Simulation summary

* amorphous Ga-Zn-O with Ga:Zn = 1:5, Zn atom (bonded to 4 O; 3.48 Å from the defect) at an O vacancy (charge +2; the missing O was bonded to 1 Ga and 2 Zn; nearest metals Zn at 2.2 Å, Zn at 2.3 Å, Ga at 2.7 Å, Ga at 3.1 Å and Zn at 3.3 Å): r2SCAN meta-GGA (remark: not checked against measurements; a learned potential made the glass; includes a lasting rearrangement of the glass; without the cell's charged background, about 0.2 eV higher per unit of positive charge; with the core hole its sign may differ) initial-state Zn 1s binding-energy shift (relative to its element's mean in the defect-free film) 0.03 eV, initial-state Zn 1s binding-energy shift (relative to the same atom without the defect) -0.06 eV